WC [P-6m2], F trapped at a vacancy of C
functional: PBEsol on rescaled r²SCAN geometries
remark: not checked against measurements
log10 of the vacancy concentration per host atom required to trap 50% of the F at 100 °C: -61.8
log10 of the vacancy concentration per host atom required to trap 50% of the F at 400 °C: -34.7
log10 of the vacancy concentration per host atom required to trap 50% of the F at 800 °C: -22.1

non-crystalline In-Ga oxide of metal composition In:Ga = 1:5, O atom (bonded to 1 In and 2 Ga at 1.83 to 2.25 Å), defect-free, quenched sample 6
functional: r2SCAN
remark: such values missed their lab check; a learned potential made the glass
¹⁷O quadrupolar coupling constant C_Q: -5.02 MHz
EFG asymmetry parameter η: 0.76

vacancy-compensated P42/nmc ZrO2 with 6.25 cation% Al and 1.56% of the O sites empty (dopants filling adjacent cation layers in sequence, layer normal along c of the polar phase), stress-free, Zr30Al2O63 cell
functional: r2SCAN
remark: the same calculation in r2SCAN+rVV10 missed its lab check
mean static relative permittivity at constant strain: 45.2
minimum principal static dielectric constant (clamped, constant strain): 19.5
intermediate principal component of the static permittivity tensor (clamped): 55.7
largest principal low-frequency dielectric constant, clamped (fixed strain): 60.3

NH/TiN(111) (1 ML, bulk-continuation N sites), C atom (in C9H21O3Ti; bonded to 3 H and C; one of 6 alike) of the adsorbed product of the step N-H* + Ti(OiPr)4 → N-Ti(OiPr)3* + iPrOH, coverage 1.08 per nm²
functional: RPBE ΔSCF on r²SCAN+rVV10 geometries
remark: its lab check passed, but had no case like this; an idealized termination; the product may have lower forms; the hole is probably overscreened in this small cell
C 1s binding energy (referenced to the Fermi level, calibrated to one measured line): 286.16 eV

(CH3)2NNH2 adsorbed on Ru(0001) precovered with 4.9 C2H5 per nm², 1.02 nm² cell
functional: rev-vdW-DF2
remark: the layer has a lower arrangement that the search missed; the search may have missed a lower arrangement of the layer
Bader net charge Q_ads: 0.08 e
ΔΦ_ads: -0.56 eV
highest harmonic vibrational frequency of the adsorbate: 3307 cm-1

gaseous Sn(OH)(acac), name: (acetylacetonato)(hydroxo)tin
functional: G0W0@ωB97X-D3(BJ)//ωB97X-D3(BJ)
remark: not checked against measurements
binding energy of occupied level 14, counted from the highest, with levels of like energy grouped: 15.7 eV
binding energy of occupied level 15, counted from the highest, with levels of like energy grouped: 15.8 eV
binding energy of occupied level 16, counted from the highest, with levels of like energy grouped: 16.6 eV
binding energy of occupied level 17, counted from the highest, with levels of like energy grouped: 16.9 eV
binding energy of occupied level 18, counted from the highest, with levels of like energy grouped: 18.7 eV
binding energy of occupied level 19, counted from the highest, with levels of like energy grouped: 19.7 eV

amorphous Ga2O3, H atom (of a hydroxyl; nearest O at 1.000 and 1.53 Å; its O has Ga at 1.90 Å (which has 5 O), Ga at 2.04 Å (6 O)) at interstitial H (charge -1; as a hydroxyl; nearest metals Ga at 2.4 Å, Ga at 2.4 Å, Ga at 2.6 Å, Ga at 2.6 Å and Ga at 2.6 Å)
functional: r2SCAN
remark: such values missed their lab check, which had only other elements; a learned potential made the glass; metals trap two of the electrons; includes a lasting rearrangement of the glass
²H NMR quadrupolar coupling parameter C_Q: 0.180 MHz
EFG asymmetry parameter η: 0.03

bare m-HfO2(001) surface, surface Hf atom (bonded to 5 O, and to F of the adsorbate; 0.9 Å below the adsorbate-free surface's top heavy atom) beside intact adsorbed WF6, coverage 0.95 per nm²
functional: r²SCAN on r²SCAN+rVV10 geometries
remark: the surface is metastable, as it has a lower form; at best metastable, as a reacted form is lower; a bond of the surface opens
Hf Bader charge (ground state): 2.63 e
final-state partial charge on Hf from Bader analysis, including the charge of the core hole: 2.77 e

Cu substituting for Ni at the (111) twin boundary in MnP-type NiSi, substituting for Ni 2.5 Å from the boundary plane, one solute atom per 1.14 nm²
functional: r2SCAN
remark: not checked against measurements
ΔE_seg from a substitutional site in bulk NiSi (negative = attractive): -0.09 eV

clean Ge(100)-p(2×2) with buckled dimers, surface Ge atom (bonded to 2 Ge, and to C of the adsorbate; 0.6 Å below the adsorbate-free surface's top heavy atom) beside reacted CH2 (inserted into a surface Ge-Ge bond), coverage 0.78 per nm²
functional: r²SCAN+rVV10
remark: other products may be lower
Ge–Ge bond length: 2.44 Å
distance from surface Ge to the bonded C atom of the adsorbate: 1.91 Å

tetragonal (P42/nmc) Hf0.75Zr0.25O2 with Ga on 12.5% of the cation sites and compensating vacancies on 3.12% of the O sites, stress-free, one quasi-random Hf21Zr7Ga4O62 cell
functional: HSE06 on r²SCAN+rVV10 geometries
remark: not checked against measurements; the tetragonal cell is distorted, and is tetragonal only on average
highest occupied state relative to that of the ferroelectric Pca2_1 phase (anion alignment): 0.02 eV
conduction band edge relative to that of the polar Pca21 phase, with levels aligned at the anions: 0.00 eV

non-crystalline In–Ga–Zn oxide with [In]:[Ga]:[Zn] = 4:1:1, O atom (bonded to 3 In; 3.54 Å from the defect) at an O vacancy holding two H (charge 0; as two H on metals; the missing O was bonded to 4 In; nearest metals In at 2.1 Å, In at 2.2 Å, In at 2.3 Å, In at 2.4 Å and Ga at 3.2 Å)
functional: LAK on r²SCAN geometries
remark: such values missed their lab check; a learned potential made the glass
¹⁷O quadrupolar coupling constant C_Q: 4.17 MHz

hexagonal La2O3, aluminum-strontium pair (AlLa–SrLa), charge 0, spin 1/2, about C1 symmetry, nucleus: La with 7 O at 2.33 to 2.70 Å, 2.63 Å from the atom with the most spin
functional: PBEsol on HSE06 geometries
remark: a lower, rearranged state exists
Voronoi atomic spin population ρ: 0.012 electrons

CuAl2 [No. 140], random distribution of In on the Al sublattice, 24.8 per 100 lattice sites, or 37% of the Al sites
functional: PBEsol
typical In–In nearest-neighbor distance: 3.05 Å
typical distance d(In–Cu) to the closest Cu atom: 2.67 Å
typical distance d(In–Al) to the closest Al atom: 2.93 Å
typical Cu–Cu nearest-neighbor distance: 2.48 Å
typical distance d(Cu–Al) to the closest Al atom: 2.55 Å
typical Al–Al nearest-neighbor distance: 2.79 Å

α-cristobalite SiO2(101) with 4.9 single silanols per nm², reaction Zn-O-H* + Sn(NMe2)4 → Zn-O-Sn(NMe2)3* + HNMe2 (next cycle's ligand exchange; following O-H* + ZnMe2 → O-ZnMe* + CH4 and then O-ZnMe* + H2O → O-Zn(OH)* + CH4; the grafted Zn is bonded to one O and one OH of the surface), 1.63 nm² cell
functional: transition-state theory on r²SCAN+rVV10
remark: this method missed its lab check on barriers; the barrier may be largely the molecule's release from another site; the products lie above the transition state
lg(k/s⁻¹) for passage over the barrier from the adsorbed state at 100 °C: 8.4
lg(k/s⁻¹) for passage over the barrier from the adsorbed state at 200 °C: 9.2
lg(k/s⁻¹) for passage over the barrier from the adsorbed state at 300 °C: 9.8
lg(k/s⁻¹) for passage over the barrier from the adsorbed state at 400 °C: 10.2

O interstitial near the interface of SiO2 and Si0.75Ge0.25(110) strained to Si, 0.3 Å into the Si0.75Ge0.25 from interface 1, bonded to 2 Si at charge 0, bonded to 2 Si at charge -2
functional: TASK
remark: one site in one model; its rebonding leaves an atom further out short of a bond; the same calculation in HSE06 missed its lab check
U_eff = E(q+1) + E(q−1) − 2E(q) at q = -1: -3.28 eV

InF3 surface with (01-12) orientation, ligand transfer F* + AlCl3 → Cl* + AlFCl2, which hands Cl to a top In atom (originally bonded to 6 F), 1.17 nm² cell
functional: RPBE//r²SCAN+rVV10
remark: r2SCAN+rVV10 missed its lab check on barriers; a higher saddle may lie on the way; a lower path may exist; a more strongly bound state lies off this path
effective activation energy E_a,eff (largest uphill climb from any state to a later one, desorption included): 0.68 eV

bare monoclinic ZrO2(-111), C atom (bonded to 2 O and C, and to O of the surface) of intact adsorbed CF3COOH, coverage 0.75 per nm²
functional: PBEsol ΔSCF on r²SCAN+rVV10 geometries
remark: not checked against measurements; at best metastable, as a reacted form is lower; a bond of the surface opens
C 1s BE shift (reference: C attached to C and 2 O in CF3COOH vapor): -1.72 eV

the reaction 2 Ni(PF3)4(g) + 27 AlH3(N(CH3)3)(g) → Ni2Al3(s) + 24 AlF(g) + 27 N(CH3)3(g) + 57/2 H2(g) + 8 PH3(g)
functional: ωB97M-V with measured sublimation enthalpies and rev-vdW-DF2's formation energy of the solid
remark: this method missed its lab check
enthalpy change of the reaction at 298 K: 14.91 eV

CoCl2(10-14) with one added CoCl2 unit, added Co atom (originally bonded to 4 Cl) carrying 1 I (the surface has 1 Cl fewer), 1.49 nm² cell
functional: r²SCAN+rVV10
Bader atomic charge of Co: 0.98 e
Δz(Co), outward positive: 0.23 Å
shortest Co–surface bond length: 2.19 Å
N_b(Co–surface), remaining: 3

non-crystalline InGaZnO4 formed by cooling at 3 kelvin per picosecond, O atom (bonded to 1 In, 1 Ga and 1 Zn; 2.74 Å from the defect) at an O vacancy with one H 2.2 Å away (charge -1; as H on metal; the missing O was bonded to 2 Ga and 1 Zn; the metals nearest to the vacant site are Ga at 1.6 Å, Ga at 1.6 Å, Zn at 2.1 Å, Ga at 3.2 Å and Zn at 3.4 Å)
functional: r2SCAN
remark: such values missed their lab check; a learned potential made the glass; metals trap two of the electrons, and in HSE06 such forms are almost never as stable as charge +1
¹⁷O quadrupolar coupling constant C_Q: -4.67 MHz
EFG asymmetry parameter η: 0.80

reaction CoCp(CO)2* → CoCp(CO)* + CO* on Si-terminated CoSi2(111) precovered with 16.1 Si per nm², 1.49 nm² cell
functional: r²SCAN+rVV10//rev-vdW-DF2
remark: the same calculation in rev-vdW-DF2 missed its lab check on clean surfaces' barriers
transition-state energy relative to the adsorbed reactant: 0.96 eV
apparent activation energy relative to the gas-phase reactant: -0.15 eV
transition-state energy relative to that on the clean surface, both referenced to the gas phase: 0.52 eV

the gas-phase reaction Hf(CH3O)(MeCp)2(CH3) + cyclo[OSiH2OSiH2] → Hf(OSiH2OSiH2(cyclo[C(CH3)CHCHCHCH]))(CH3O)(MeCp)(CH3), second reactant: a molecular model of a siloxane ring of two Si; surface modeled: silica
functional: PBE0-D3(BJ)//ωB97X-D3(BJ)
remark: not checked against measurements
heat of reaction ΔH at 298 K: -76.8 kJ/mol

the reaction RhCp(CO)2(g) + 1/2 CH3OH(g) → Rh(s) + CpH(g) + 1/2 HCHO(g) + 2 CO(g)
functional: CCSD(T) with measured sublimation enthalpies
enthalpy change of the reaction at 298 K: 1.21 eV